DFT results

## B₆N₂₀Sr₂₁ (space group P1)
DFT-r2SCAN results
computed Eg: 0.37 eV

## SnSi9 (space group Cc), (20-1) surface
DFT-r2SCAN results
remark: may be polar
E_surf: 1.41 J/m2

## Ca3Cd2As2Se2 (space group R-3m)
DD-RSH-CAM with spin-orbit coupling results
computed Eg: 2.05 eV

## Fe₅Co₄Ge (iron cobalt germanide) (space group Cmmm)
DFT-r2SCAN results
elastic shear modulus: 107 GPa
tensile modulus: 271 GPa

## Nb₄SbSi₂Ti (space group I4/mcm)
DFT-r2SCAN results
atomic volume: 16.9 A^3/atom

## Sc2Ti3Ge3 (space group P63/mcm), (0001) surface
DFT-r2SCAN results
work function: 3.02 eV

## GaAlAs2 (space group P63mc)
r²SCAN+rVV10 results
elastic shear modulus: 45 GPa
tensile modulus: 114 GPa

## BaCa₇W₈O₃₂ (barium calcium tungsten oxide) (space group P4̄)
DFT-r2SCAN results
mean linear thermal expansion coefficient at room temperature within the full quasi-harmonic approximation (r2SCAN): 13.9 ×10⁻⁶ K⁻¹
degree of cancellation of the positive thermal expansivity contribution by negative-γ phonon modes at room temperature (r2SCAN meta-GGA): 1 %